DFT results

r2SCAN+rVV10 predicts that a full inhibitor layer of butyltrihydroxysilane (bound by Si(nBu)(OH)3 → SiC4H11O3* + ½ H2) on clean Cu(111) (A = 1.48 nm², θ = 5.4 molecules nm⁻²) (remark: some protons have moved) has a mean d(O-Cu) of the bonds to the surface of 2.07 angstrom, a mean qB of the largest adsorbed fragment of each molecule of -0.65 e and a μ_cell(inhibited) − μ_cell(uninhibited), positive for the positive end outward of 0.76 e Å.